{"compound": "GeSi₇C₈", "space_group": "R3m", "method": "DFT-PBE", "E_f [eV per atom]": -0.18}
{"compound": "GaHf₄N₃", "space_group": "P6₃/mmc", "method": "LAK", "remark": "doubtful: it includes the strain energy of another functional's geometry", "E_f [eV per atom]": -1.47}
{"compound": "SnCdCu₂O₄", "space_group": "P3̄1m", "method": "DFT-PBEsol", "E_f [eV per atom]": -1.01}
{"compound": "Ti2Si3C5", "space_group": "P3m1", "method": "PET-OMat-S (machine-learned potential)", "E_f [eV per atom]": -0.17}
{"compound": "VTaO₅", "space_group": "P4/nmm", "method": "DFT-PBE", "E_f [eV per atom]": -2.61}
{"compound": "PbZrSi₂O₈", "space_group": "Pmmm", "method": "DFT-PBE", "E_f [eV per atom]": -2.03}
{"compound": "HfGeSiN₄", "space_group": "Cm", "method": "DFT-PBEsol", "remark": "doubtful", "E_f [eV per atom]": -0.75}
{"compound": "AlNbN", "space_group": "P4/nmm", "method": "DFT-PBE", "E_f [eV per atom]": -0.58}
{"compound": "CoPdLa₂Si₄", "space_group": "Amm2", "method": "DFT-PBEsol", "E_f [eV per atom]": -0.77}
{"compound": "HfTiPtSe6", "space_group": "P3m1", "method": "DFT-PBE", "remark": "doubtful: it includes the strain energy of another functional's geometry", "E_f [eV per atom]": -0.94}
{"compound": "rock salt tin selenide", "space_group": "Fm3̄m", "method": "DFT (LDA)", "E_f [eV per atom]": -0.39, "measured": "SnSe (Pnma): formation enthalpy -94.1 kJ/mol (298 K)"}
{"compound": "NbMoCN", "space_group": "P4/mmm", "method": "DFT-r2SCAN", "E_f [eV per atom]": -0.51}
{"compound": "AlPbZn", "space_group": "P4mm", "method": "DFT-PBE", "E_f [eV per atom]": 0.22}
{"compound": "tetragonal LiYO2", "space_group": "I41/amd", "method": "MACE-MPA-0+D3(BJ) (machine-learned potential)", "E_f [eV per atom]": -3.12}
{"compound": "VS₂ (vanadium disulfide)", "space_group": "P4₂/mnm", "method": "DFT-r2SCAN", "remark": "doubtful: it includes the strain energy of another functional's geometry", "E_f [eV per atom]": -0.87}
{"compound": "ScGaSnO5", "space_group": "P2/m", "method": "SevenNet-l3i5 (machine-learned potential)", "E_f [eV per atom]": -2.31}
{"compound": "InSn", "space_group": "P63/mmc", "method": "DFT-PBEsol", "E_f [eV per atom]": 0.07}
{"compound": "MnCr2O4", "space_group": "Fd-3m", "method": "DFT (LDA)", "remark": "doubtful: it includes the strain energy of another functional's geometry", "E_f [eV per atom]": -2.08}
{"compound": "Pb₂NaRbCl₆", "space_group": "P4/mmm", "method": "SevenNet-l3i5 (machine-learned potential)", "E_f [eV per atom]": -1.38}
{"compound": "TlGeBrI₂", "space_group": "Cm", "method": "DFT-PBEsol", "E_f [eV per atom]": -0.63}
{"compound": "Rb2Cu3S4", "space_group": "Fmmm", "method": "DFT-r2SCAN", "E_f [eV per atom]": -0.60}
{"compound": "AgBiSeTe", "space_group": "R3m", "method": "DFT-PBEsol", "E_f [eV per atom]": -0.07}
{"compound": "rhombohedral barium titanate", "method": "DFT (LDA)", "E_f [eV per atom]": -3.48, "measured": "BaTiO3 (P4mm): formation enthalpy -1659.8 kJ/mol (298 K)"}
{"compound": "PbHfO₃ (lead hafnate)", "space_group": "P4mm", "method": "DFT-r2SCAN", "E_f [eV per atom]": -2.75}
{"compound": "AuSn3", "space_group": "I4/mmm", "method": "PW91", "remark": "doubtful: it includes the strain energy of another functional's geometry", "E_f [eV per atom]": 0.08}
{"compound": "WMo3N4", "space_group": "C2/m", "method": "PET-MAD-S 1.6 (machine-learned potential)", "E_f [eV per atom]": -0.47}
{"compound": "AgPtMo₃W₃", "space_group": "Pmmm", "method": "r2SCAN+SOC", "E_f [eV per atom]": 0.26}
{"compound": "ZrNb2TaN4", "space_group": "Cm", "method": "MACE-MPA-0 (machine-learned potential)", "E_f [eV per atom]": -1.09}
{"compound": "RbNiGeO4", "space_group": "Pna21", "method": "PBE+U", "E_f [eV per atom]": -1.67}
{"compound": "Mg₄CdSSe₄", "space_group": "Imm2", "method": "DFT-PBEsol", "E_f [eV per atom]": -1.13}
{"compound": "W₈Ni₃Co", "space_group": "Pm3̄m", "method": "LAK", "remark": "doubtful: it includes the strain energy of another functional's geometry", "E_f [eV per atom]": 0.91}
{"compound": "MoWO5", "space_group": "Cmcm", "method": "DFT-PBEsol", "E_f [eV per atom]": -1.90}